According to r²SCAN, OsTl2F6 (#164) has an energy separation to the next valence band of the same spin of 0.56 eV.

According to r2SCAN+rVV10, C16H24Mn3N22O10 (#2) has an energy separation to the next valence band of the same spin of 0.13 eV.

According to r2SCAN+U, MgNiCm2O6 (#148) has an energy separation to the next valence band of the same spin of 0.02 eV.

At the r2SCAN+U level, Li6Mn2O7 (P-1) shows an energy separation to the next valence band of the same spin of 0.01 eV.

According to r2SCAN+rVV10, RuCaKCl6 (#163) has an energy separation to the next valence band of the same spin of 0.00 eV.

At the r2SCAN+U+rVV10 level, CrIn2ZnCl6 (#8) shows an energy separation to the next valence band of the same spin of 0.51 eV.

At the r²SCAN level, PtCuLi2O4 (#10) shows an energy separation to the next valence band of the same spin of 0.09 eV.

At the r²SCAN level, CrGdS3 (#62) shows an energy separation to the next valence band of the same spin of 0.07 eV.